Calculated properties

Within RPBE ΔSCF on r2SCAN+rVV10 geometries, a surface Ru atom (bonded to O and 9 Ru, and to C and F of the adsorbate; 1.0 Å below the adsorbate-free surface's top heavy atom) beside reacted CF2 (split into CF (on Ru) and F (on Ru)) on (0001) face of ruthenium with 25% of its hcp hollows filled by oxygen in a 2×2 superstructure (0.99 nm⁻² coverage) (remark: its lab check passed, but had no case like this; other products may be lower) is found to have a Ru 3d5/2 binding energy (referenced to the Fermi level, calibrated to one measured line) of 280.29 eV and a ΔE_B(Ru 3d5/2) relative to the substrate line of 0.30 eV.
Within r2SCAN+rVV10//rev-vdW-DF2, Mo(CH3NCH2)(N(CH3)2) adsorbed on Mo/N-terminated β-Mo2N(001) (remark: the same calculation in rev-vdW-DF2 missed its lab check) is found to have a formation energy referenced to solid Mo and gas-phase CH4, NH3 and H2 of 2.67 eV.
Ni(iPr-amd)2 adsorbed on Al/Ni-terminated NiAl(110) (iPr-amd: N,N'-diisopropylacetamidinate) was studied in RPBE//rev-vdW-DF2 (remark: the same calculation in rev-vdW-DF2 missed its lab check), where its E_ad (negative = bound) equals 1.00 eV and its formation energy referenced to solid Ni and gas-phase CH4, NH3 and H2 equals 19.53 eV.
Within HSE06 on r2SCAN geometries, an O atom (bonded to 1 In and 3 Zn; 3.82 Å from the defect) at an O vacancy holding two H (charge +2; as one H on metal and a hydroxyl; the missing O was bonded to 1 In, 1 Ga and 2 Zn; nearest metals Ga at 1.8 Å, Zn at 2.1 Å, In at 2.5 Å, Zn at 2.9 Å and Zn at 3.5 Å) in amorphous In-Ga-Zn oxide (In:Ga:Zn = 4:2:3) (remark: such values missed their lab check; a learned potential made the glass) is found to have a C_Q (e²qQ/h) of ¹⁷O of -1.36 MHz.
Within harmonic transition-state theory on optB88-vdW//rev-vdW-DF2, the reaction Ir(Me-amd)* + H* → Ir* + HMe-amd* on Si-terminated IrSi(011) (axes b < a < c) (HMe-amd: N,N'-dimethylacetamidine, Me-amd: N,N'-dimethylacetamidinate) (remark: the same calculation in rev-vdW-DF2 missed its lab check on barriers; the saddle is only one stage's, and another may be higher; DFT didn't follow the whole path) is found to have a log10 of the reverse rate constant in s⁻¹ at 300 °C, per site at unit coverages of 8.9.
Within HSE06 on r2SCAN geometries, an O atom (neighbours Ga at 1.78 Å (which has 3 O), Ga at 1.90 Å (5 O), In at 2.20 Å (5 O); 2.95 Å from the defect) at an O vacancy (charge +1; the missing O was bonded to 1 In and 2 Ga; nearest metals Ga at 1.5 Å, Ga at 1.8 Å, In at 2.2 Å, Ga at 3.4 Å and In at 3.4 Å) in amorphous In-Ga-Zn-O (In:Ga:Zn = 1:4:1) (remark: not checked against measurements; a learned potential made the glass; this form is never the stable one in HSE06) is found to have an isotropic component of the ¹⁷O hyperfine tensor of -33.2 MHz, a ¹⁷O hyperfine principal value (smallest in magnitude) of -18.4 MHz, an intermediate-magnitude principal component of the oxygen-17 hyperfine interaction of -18.9 MHz and a principal ¹⁷O HFCC (largest in magnitude) of -62.1 MHz.
Within RPBE//r2SCAN+rVV10, gaseous AlF2Br (remark: only r2SCAN+rVV10 has a lab check's verdict) is found to have an energy change on forming the dimer from two monomers, per dimer of -1.49 eV.
the gas-phase reaction SnF4(C2H4) → SnF4 + C2H4 was studied in a collision-limit estimate on PBE0-D3(BJ) (remark: not checked against measurements; a ligand is only loosely held), where its upper-bound log10 k(p→∞) at 200 °C, with k in s⁻¹ equals 12.7.